We ran DFT-r2SCAN on UAg2Tl2S4 [C2/m] and found that its nearest neighbours (Ag–S) is 2.54 Å, its nearest neighbours (U–S) is 2.71 Å and its nearest neighbours (Tl–S) is 2.98 Å.
When Fe9YLa2 [R-3m] is calculated with DFT-r2SCAN, the nearest neighbours (Fe–Fe) is 2.47 Å, the nearest neighbours (Y–Fe) is 3.01 Å and the nearest neighbours (La–Fe) is 3.06 Å.
When (NH4)2FeF5·H2O [Pbcn] is calculated with r²SCAN+U+rVV10, the nearest neighbours (H–O) is 0.99 Å, the nearest neighbours (N–H) is 1.03 Å, the nearest neighbours (H–F) is 1.53 Å and the nearest neighbours (Fe–F) is 1.92 Å.
We ran DFT-r2SCAN on EuGa2Se4O12 [P2/m] and found that its nearest neighbours (Se–O) is 1.68 Å, its nearest neighbours (Ga–O) is 1.97 Å and its nearest neighbours (Eu–O) is 2.60 Å.
We ran DFT-r2SCAN on IrTb2Ba3O9 [P-3m1] and found that its nearest neighbours (Ir–O) is 1.93 Å, its nearest neighbours (Tb–O) is 2.16 Å and its nearest neighbours (Ba–O) is 2.91 Å.
When BaPd6In6 [Immm] is calculated with DFT-r2SCAN, the nearest neighbours (Pd–In) is 2.78 Å, the nearest neighbours (Pd–Pd) is 2.83 Å, the nearest neighbours (In–In) is 2.90 Å and the nearest neighbours (Ba–In) is 3.19 Å.
When TlBe2NpCl8 [R-3] is calculated with r²SCAN+U, the nearest neighbours (Be–Cl) is 1.93 Å, the nearest neighbours (Np–Cl) is 2.77 Å and the nearest neighbours (Tl–Cl) is 3.58 Å.
We ran DFT-r2SCAN on Nb2HfP [Cmcm] and found that its nearest neighbours (Nb–P) is 2.54 Å and its nearest neighbours (Hf–P) is 2.74 Å.
When AlNa3S3 [P21/c] is calculated with DFT-r2SCAN, the nearest neighbours (Al–S) is 2.20 Å and the nearest neighbours (Na–S) is 2.75 Å.
We ran DFT-r2SCAN on CuRh4Ni4 [I4/mmm] and found that its nearest neighbours (Ni–Ni) is 2.50 Å, its nearest neighbours (Rh–Rh) is 2.56 Å and its nearest neighbours (Rh–Cu) is 2.60 Å.
We ran DFT-r2SCAN on BaZrWO6 [P-31c] and found that its nearest neighbours (W–O) is 1.92 Å, its nearest neighbours (Zr–O) is 2.09 Å and its nearest neighbours (Ba–O) is 2.72 Å.
When CuTlSbSe3 [P21/m] is calculated with r²SCAN+rVV10, the nearest neighbours (Cu–Se) is 2.44 Å, the nearest neighbours (Sb–Se) is 2.79 Å and the nearest neighbours (Tl–Se) is 3.25 Å.